DFT results

- decomposition of surface-bound HCOOH to surface-bound CHOH and oxygen adatom on Ru(0001): optB88-vdW//rev-vdW-DF2 (remark: not checked against measurements) Δ<sub>r</sub>E for separately adsorbed species -0.56 eV
- decomposition of surface-bound BH<sub>2</sub>Cl to surface-bound BHCl and hydrogen adatom on Mo(321): optB88-vdW//rev-vdW-DF2 (remark: not checked against measurements) Δ<sub>r</sub>E for separately adsorbed species -0.27 eV
- Cl-terminated α-cristobalite SiO<sub>2</sub>(101) (4.9 Cl/nm²), reaction Cl* + aniline → NHPh* + HCl, cell footprint 1.63 nm²: optB88-vdW//r2SCAN+rVV10 (remark: not checked against measurements) energy of the adsorbed products relative to the separated reactants -0.36 eV, overall energy change of reaction from isolated reactants to isolated products -0.01 eV, energy of desorption of the volatile product 0.36 eV